Calculated properties

TaMo2ReS8 (space group Pmm2), -1% biaxial strain in the (010) plane by LDA => orientationally averaged effective hole mass (harmonic average) 0.744 m0
CdZnTe2 (space group P3m1), (0001) biaxial strain, ε∥ = +1.5%, ε⊥ = 0 by PBE+D3(BJ) => orientationally averaged effective hole mass (harmonic average) 0.188 m0, E_strain 4.172 meV/atom, mean in-plane stress σ∥ (positive = tensile) 1.400 GPa
ZrSi3O8 (space group C2/m) by r2SCAN => orientationally averaged effective hole mass (harmonic average) 1.583 m0
SnSi4C5 (space group P3m1) by PBEsol => orientationally averaged effective hole mass (harmonic average) 0.598 m0, Voigt–Reuss–Hill shear modulus 151.3 GPa, E_Hill 361.6 GPa, single-crystal elastic constant C11 424.3 GPa, single-crystal elastic constant C12 98.05 GPa